Computed values

[r²SCAN] Lu2ScTl3 (P4/mmm): density = 11.41 g/cm³, energy above competing phases = 16 meV/atom, cohesive energy = 3.48 eV/atom, states at Fermi level = 0.58 per eV per atom
[LDA] AlPt2Sc (Fm-3m), compare: mixture: computed band gap in LDA = 0.00 eV
[HSE06] VKCl3 (P63/mmc): computed least direct gap = 4.39 eV
[PBE] RhAl2B (P63/mmc): computed band gap = 0.0 eV
[r²SCAN] Rb2CaFeC6N6 (Fm-3m): formation energy = -0.4 eV per atom
[G₀W₀@r²SCAN] spinel CdY2Se4 (Fd-3m), gap: G0W0, wavelength: 589, thickness: 500: computed band gap by G0W0 to which the spectrum is moved = 2.02 eV
[r²SCAN] NaTl3 (Fm-3m): density = 9.34 g/cm³, cohesive energy = 1.91 eV/atom, states at Fermi level = 0.412 per eV per atom
[r²SCAN] VTiCS (P-3m1): density = 5.00 g/cm³, energy above competing phases = 63 meV/atom, cohesive energy = 6.11 eV/atom, states at Fermi level = 0.49 per eV per atom